DFT results

With HSE06-D3(BJ)//r2SCAN+rVV10, we obtain for the reaction O-H* + O-SiH3* → (O)2SiH2* + H2 (later ligand exchange; following O-H* + SiH3(NiPr2) → O-SiH3* + HNiPr2; the grafted Si is bonded to one O of the surface) on OH-terminated α-cristobalite SiO$_2$(101) with 4.9 OH nm⁻² as single silanols (lateral cell size 1.63 nm²) (remark: r2SCAN+rVV10 missed its lab check on barriers) a reaction barrier of 1.73 eV and a ΔE‡_rev (adsorbed products → TS) of 2.33 eV.